DFT results

PBEsol gives divanadium hydride (V$_{2}$H) in C2/m, monoclinic a shortest V–X distance (X in the first shell) of 1.775 Å and a longest V bond length in the first coordination shell of 1.775 Å. PBE gives Ti$_{3}$VB$_{4}$ in Pm, monoclinic a shortest V–X distance (X in the first shell) of 2.283 Å and a longest V bond length in the first coordination shell of 2.298 Å. r2SCAN gives Hf$_{2}$VPtSi$_{4}$ in Pm, monoclinic a shortest V–X distance (X in the first shell) of 2.510 Å and a longest V bond length in the first coordination shell of 3.136 Å. r2SCAN predicts that Ti$_{3}$VO$_{8}$ in Cm, monoclinic has a shortest V–X distance (X in the first shell) of 1.670 Å and a longest V bond length in the first coordination shell of 1.670 Å. PBEsol gives Nb2TiVO8 in Cm a shortest V–X distance (X in the first shell) of 1.849 Å and a longest V bond length in the first coordination shell of 2.186 Å. r2SCAN gives TaVNb$_{2}$O$_{10}$ in Cm, monoclinic (at 2.5 GPa) (remark: doubtful: the cells may differ in a second way, such as a distortion that only some of them made, so their differences needn't come from the stated change) a shortest V–X distance (X in the first shell) of 1.684 Å and a longest V bond length in the first coordination shell of 2.009 Å.